DFT results

[r²SCAN+rVV10] CsNiC3N3S3 in No. 14, neutral point defect V_C (site 3 of 3), 44-atom supercell: net spin moment of the cell = 8 μB, largest spin moment on one atom = 1.594 μB
[DFT (PBEsol)] YAlO3 (yttrium orthoaluminate) in No. 167, point defect Ti_Y, 1/8 substitution: theoretical widest gap near the Fermi level = 3.240 eV, theoretical gap between filled and empty levels = 0.000 eV
[SevenNet-0 (machine-learned potential)] Sr2Ag4In3Al in No. 115, neutral point defect In_Ag (site 1 of 3), 30-atom supercell, referenced to the pure elements: formation energy = -0.1 eV
[rev-vdW-DF2] Te2BiAsCl2 in No. 8 (remark: doubtful: it includes the strain energy of another functional's geometry): formation energy = -0.6 eV per atom
[BEEF-vdW] Fe4Cu2Al3Ga3 in No. 139: magnetic moment = 0.0 μB per atom
[PET-MAD-S 1.6 (machine-learned potential)] Ra2ZnBi2 in C2/c, neutral Ra vacancy, 30-atom cell, from the pure elements: formation energy = 3.1 eV
[SevenNet-l3i5 (machine-learned potential)] TiIrGe in No. 187, neutral point defect V_Ti, 36-atom supercell, referenced to the pure elements: formation energy = 0.9 eV
[r²SCAN+rVV10] Al8C3N4 in No. 166, point defect Li_Al (next to 1 C and 3 N), 1/24 substitution (remark: doubtful: it includes the strain energy of another functional's geometry): substitution energy = 3.2 eV
[HSE06 hybrid DFT] Ga2B5N6As in Cm: theoretical widest gap near the Fermi level = 1.227 eV, theoretical gap between filled and empty levels = 1.227 eV
[optPBE-vdW] Ga7P6As in No. 8, point defect Se_P (site 1 of 6), 1/12 substitution: substitution energy = 0.6 eV
[HSE06 hybrid DFT] CeHg3 in No. 194 (remark: doubtful: it includes the strain energy of another functional's geometry): formation energy = -0.6 eV per atom
[HSE06 hybrid DFT] SrPtO3 in No. 63, (1 1 0) facet, film 9.2 angstroms in thickness: theoretical band gap = 1.6 eV